Simulation summary

Within SevenNet-l3i5 (machine-learned potential), neutral hydrogen in an interstitial position in C3 Si11 (Cm) (42-atom cell, C-rich) is found to have a formation energy E_f of 0.44 eV.

A neutral Hg vacancy in Cd2HgZnS4 (P1) (32-atom cell, from the pure elements) was studied in DFT-r2SCAN, where its formation energy E_f equals 3.15 eV.

Within PET-MAD-S 1.6 (machine-learned potential), a neutral calcium-on-platinum antisite defect in Ca3 Ga9 Pt2 (C2/m) (28-atom cell, from the pure elements) is found to have a formation energy E_f of 1.81 eV.

A neutral In vacancy (site 3 of 3) in In6AlSb7 (Imm2) (28-atom cell, from the pure elements) was studied in r²SCAN+SOC (remark: doubtful: it includes the strain energy of another functional's geometry), where its formation energy E_f equals 2.80 eV.

Within DFT-r2SCAN, a neutral vacancy on the strontium sublattice in Al1 Au3 Sr2 Zn4 (P-4m2) (30-atom cell, from the pure elements) is found to have a formation energy E_f of 3.01 eV.

Within DFT-PBEsol, a neutral copper-on-antimony antisite defect in Cs4 Cu1 Rb1 Sb2 (R-3m) (32-atom cell, from the pure elements) is found to have a formation energy E_f of 3.65 eV.

A neutral Nb vacancy (next to 3 S and 3 Se) in Nb2Sn2S7Se (P3m1) (36-atom cell, from the pure elements) was studied in rVV10, where its formation energy E_f equals 3.66 eV.

A neutral vacancy on the nitrogen sublattice (site 5 of 5) in Ga6 N5 Sb1 (Pm) (24-atom cell, from the pure elements) was studied in DFT-r2SCAN (remark: doubtful), where its formation energy E_f equals 2.07 eV.

A neutral vacancy on the platinum sublattice (site 1 of 2) in Cu1 Nb5 Pt4 (P4/mmm) (40-atom cell, from the pure elements) was studied in r²SCAN+SOC (remark: doubtful: it includes the strain energy of another functional's geometry), where its formation energy E_f equals 3.50 eV.

A neutral As vacancy in SrBe2PAs (I4mm) (25-atom cell, from the pure elements) was studied in DFT-PBEsol, where its formation energy E_f equals 2.64 eV.

Within DFT-HSE06, the neutral oxygen self-interstitial in Ac1 O1 P1 Zn1 (R-3m) (32-atom cell, from the pure elements) (remark: doubtful: it includes the strain energy of another functional's geometry) is found to have a formation energy E_f of -1.76 eV.

Within rVV10, a neutral tellurium-on-palladium antisite defect in Pd2 Te3 (R-3m) (35-atom cell, Te-rich) (remark: doubtful: it includes the strain energy of another functional's geometry) is found to have a formation energy E_f of 0.65 eV.

Within r²SCAN+SOC, a neutral ruthenium-on-hafnium antisite defect (14-fold site) in Hf6 In2 Ru1 (P-62m) (27-atom cell, from the pure elements) (remark: doubtful: it includes the strain energy of another functional's geometry) is found to have a formation energy E_f of 0.54 eV.

Within DFT-PBEsol, the neutral scandium self-interstitial in Hf1 Sc1 Zr6 (Amm2) (32-atom cell, from the pure elements) is found to have a formation energy E_f of 2.82 eV.

A neutral Fe-on-As antisite in Fe3As (Pm-3n) (32-atom cell, Fe-rich) was studied in N12 (remark: doubtful: it includes the strain energy of another functional's geometry), where its formation energy E_f equals 0.79 eV.

A neutral selenium-on-tin antisite defect (next to 1 S and 5 Se) in Ge2 S1 Se7 Sn2 (Pm) (24-atom cell, from the pure elements) was studied in optPBE-vdW (remark: doubtful: it includes the strain energy of another functional's geometry), where its formation energy E_f equals 1.37 eV.